First-principles data

When a Si dangling bond (backed by two N and one O) with Sb in place of the Si near the interface of SiO2 on Si3N4 (0.7 Å into the amorphous Si3N4 from interface 2) is calculated with DFT-r2SCAN (remark: one site in one model; shallow levels aren't counted), the stable charge state at the a-Si3N4 VBM is 0.00 e and the q(E_F = E_CBM), a-Si3N4 is -2 e.
We ran CCSD(T)//ωB97X-D3(BJ) on the gas-phase ion-pair formation e⁻ + NbFCl2 → NbFCl⁺ + Cl⁻ + e⁻ (remark: not checked against measurements) and found that its 0 K thermochemical threshold energy is 9.01 eV.
When the reaction Rh(C2H4)2(acac)* + O* → Rh(C2H4)2* + CH3C(O)2CHC(CH3)O* on Rh(211) (acac: acetylacetonate) is calculated with rev-vdW-DF2 (remark: this method missed its lab check; only an estimate, as no saddle converged), the barrier height from the separately adsorbed reactants is 0.60 eV.
When Br-adsorbed Si(100) (θ = 13.5 Br/nm², clean starting surface: p(2×2), buckled dimers) (1.18 nm² cell) is calculated with HSE06//r²SCAN+rVV10 (remark: a rebuilt layer, which a real surface needn't reach; r2SCAN+rVV10 missed its lab check on level shifts), the vacuum-referenced valence-band maximum (VBM) of the slab is -6.47 eV and the lowest unoccupied state of the slab, referenced to the vacuum level is -4.50 eV.